Simulation summary

| formula | symmetry | case | theory | lowest optical phonon at the zone centre (negative if imaginary) [cm⁻¹] |
|---|---|---|---|---|
| RuCo2Si2 | I4/mmm | (001) in-plane biaxial strain of +1% | DFT-HSE06 | -64.48 |